Calculated properties

Sc8ZrN6 (space group R-3), at 1.5 GPa by DFT-r2SCAN → electronic density of states near the Fermi level (within about 0.4 eV) 0.354 states/eV per atom
Ca2Ru3O8 (space group C2/m) by DFT (LDA) → electronic density of states near the Fermi level (within about 0.4 eV) 0.653 states/eV per atom, degree of spin polarisation around EF -9.23 %, maximum local spin moment 0.319 μB
V2CrCo9 (space group P4/mmm) by HSE12 → electronic density of states near the Fermi level (within about 0.4 eV) 0.442 states/eV per atom
CeFe2Al3 (space group P6/mmm) by DFT (LDA) → electronic density of states near the Fermi level (within about 0.4 eV) 1.715 states/eV per atom, maximum local spin moment 1.260 μB
CoPt2Ni8 (space group C2/m), +1% biaxial strain in the (010) plane by rMS-RPBEl (remark: doubtful: the cells may be in different spin or electronic states, so their differences needn't come from the stated change) → electronic density of states near the Fermi level (within about 0.4 eV) 1.060 states/eV per atom, degree of spin polarisation around EF -62.55 %, maximum local spin moment 1.907 μB
Sc2HfZr2Co2 (space group P1), -1% uniaxial strain along [100] by DFT-PBEsol → electronic density of states near the Fermi level (within about 0.4 eV) 1.129 states/eV per atom, ΔE vs. the undeformed cell 0.554 meV/atom, uniaxial normal stress (compression negative) -0.972 GPa
UB2C (space group R-3m) by DFT-PBEsol → electronic density of states near the Fermi level (within about 0.4 eV) 0.950 states/eV per atom, degree of spin polarisation around EF 29.02 %, maximum local spin moment 1.412 μB
Pd4In3 (space group R-3) by r2SCAN+SOC → electronic density of states near the Fermi level (within about 0.4 eV) 0.348 states/eV per atom
Hf2Fe2Ir2InGa (space group P-4m2) by DFT-r2SCAN → electronic density of states near the Fermi level (within about 0.4 eV) 0.328 states/eV per atom
Ag9InSn2 (space group P-6m2), +1.5% biaxial strain in the (0001) plane by rev-vdW-DF2 → electronic density of states near the Fermi level (within about 0.4 eV) 0.309 states/eV per atom
Ge3Sc2Se3Te3 (space group R3m), +2.4% biaxial strain in the (0001) plane by DFT (LDA) → electronic density of states near the Fermi level (within about 0.4 eV) 0.272 states/eV per atom
Ti2TaNbCu2Al10 (space group I4/mmm) by DFT (LDA) → electronic density of states near the Fermi level (within about 0.4 eV) 0.679 states/eV per atom